Computed values

revPBE predicts that CoTa₂ (space group I4/mcm) has an average DOS within approximately ±0.4 eV of the Fermi level of 0.953 states/eV per atom.